First-principles data

cuprite (Cu2O), (111) facet, 5.0 Å thick layer; DFT (PBEsol); EA 4.7 eV; vs experimental value: Cu2O (Pn-3m): electron affinity 3.1 eV (approximate value)
LuCuS2 (P3m1), (11-20) surface, 5.7 Å film; DFT (PBEsol); EA 3.5 eV
Al4GeO8 (C2/m), (001) surface, 22.7 Å film; DFT (PBEsol); EA 4.6 eV
BiSbSTe2 (R3m), sheet, 2 layers; revPBE+D3 (remark: doubtful); EA 5.7 eV
monoclinic SnGeS2Se2 (Pm), 2D sheet, N = 2 layers; SCAN (remark: doubtful); EA 6.1 eV
rhombohedral AlBAs2(11-20) slab (R3m), 5.5 Å thick layer; DFT (PBEsol); EA 3.9 eV
rhombohedral GeTe(11-20) slab, 4.2 Å thick layer; SCAN; EA 4.1 eV; vs experimental value: GeTe (R3m): electron affinity 4.2 eV (2e+20 carriers per cm³, from Al-Al2O3-GeTe junction, tunnelling)
In3Ga5Se8 (Cm), sheet, 2 layers; PBE+D3 (remark: doubtful); EA 4.1 eV
orthorhombic Pb2SnSeTe2(100) slab (Imm2), 8.9 Å thick layer; DFT (PBE); EA 3.8 eV
Hg2ZnTe3, thin (010)-oriented layer, film thickness ~13 Å, {110}-oriented with respect to the parent cubic axes; HSE06@PBE; EA 3.8 eV
trigonal Li2HfF6(10-10) slab (P-31m), 12.9 Å thick layer; DFT (PBE); EA 1.0 eV
tetragonal Cs2TiBrICl4(100) slab (I4mm), 3.7 Å thick layer; B3LYP; EA 3.9 eV
monoclinic BiSbTe3 (P2/m), 2D sheet, N = 2 layers; PBE+D3(BJ); EA 4.3 eV
rhombohedral InAlS3(11-20) slab (R3c), 12.7 Å thick layer; DFT (PBEsol); EA 5.0 eV
tetragonal ordered Sn0.5Si0.5O2(100) slab (P-421m), 4.5 Å thick layer; DFT-LDA; EA 5.6 eV
monoclinic ordered Hf0.5Zr0.5O2(010) slab (Pc), 15.7 Å thick layer; rev-vdW-DF2; EA 3.7 eV
Zr2S2TeSe, 2D sheet; HSE03; EA 5.0 eV
GaS (P63mc), sheet, 3 layers; PBE+D3(BJ); EA 4.0 eV
tetragonal ordered InAs0.8Sb0.2(100) slab (I-4m2), 4.4 Å thick layer; DFT-LDA; EA 3.8 eV
monoclinic ordered Zr0.5Ti0.5O2(100) slab (C2), 4.9 Å thick layer; DFT (PBEsol); EA 4.0 eV
orthorhombic Cd2HgSTe2(010) slab (Imm2), 8.9 Å thick layer; DFT-LDA; EA 4.7 eV
trigonal K2PtC2(11-20) slab (P-3m1), 10.4 Å thick layer; DFT (r2SCAN); EA 1.5 eV
alumotantite (AlTaO4), (010) facet, 5.6 Å thick layer; AM05; EA 3.0 eV
monoclinic ordered Al0.5Ga0.5Cl3 (C2), 2D sheet, 1L nanosheet; DFT-LDA; EA 4.3 eV